At the r2SCAN+SOC level, a neutral Ti-on-Hf antisite in HfTi5N6 in P4/mmm (48-atom cell, from the pure elements) (remark: doubtful: it includes the strain energy of another functional's geometry) shows an E_form of -0.29 eV. According to TM, Sb substituting for Ag in hcp Ag in P63/mmc (3.12% Sb) has a density of states within about 0.4 eV of the Fermi energy of 0.289 states/eV per atom. According to DFT (r2SCAN), rhombohedral Ca4Ag2ZnGa in R-3m, No. 166 has a cell volume per atom of 24.7 A^3/atom. According to DFT (LDA), a Ga_P^{0} center (site 2 of 5) in rhombohedral ordered GaP0.625As0.375 in R3m, No. 160 (48-atom host supercell) (remark: doubtful: the moment doesn't fit the electron count, so bands are partly filled on this k-mesh) has a net spin magnetic moment per cell of 0.796 μB and a maximum local spin moment of 0.087 μB. According to hybrid DFT (HSE06), orthorhombic TiMo2Ge6 in C222, No. 21 has a cell volume per atom of 15.1 A^3/atom. At the DFT-PBEsol level, a Sn_i^{0} center in orthorhombic La3Zn2Sn2 in Immm, No. 71 (35-atom host supercell) (remark: doubtful: a label or description may not fit the structure that was computed) shows a density of states within about 0.4 eV of the Fermi energy of 0.766 states/eV per atom. At the DFT (r2SCAN) level, a v_Hf^{0} center in tetragonal Hf2CrRh in P4/mmm, No. 123 (32-atom host supercell) shows a density of states within about 0.4 eV of the Fermi energy of 0.589 states/eV per atom, an electron spin polarization in an energy window around E_F of -51.12 %, a net spin magnetic moment per cell of 11.87 μB and a maximum local spin moment of 2.433 μB. According to rMS-RPBEl, the (11-20) surface of Ni2CuAl4 in R-3m (4.1 Å film) has a density of states within about 0.2 eV of the Fermi energy of 0.534 states/eV per atom.